Formula & Theory & net atoms-in-molecules (AIM) charge of the adsorbate [e] & Work function shift on adsorption at 1 adsorbate per 1.16 nm² [eV] & Largest harmonic frequency of the adsorbed species [1/cm] \\
\hline
CH$_{3}$C(O)$_{2}$CHC(CH$_{2}$)O on Rh(100) & rev-vdW-DF2 & -1.30 & -0.47 & 3081 \\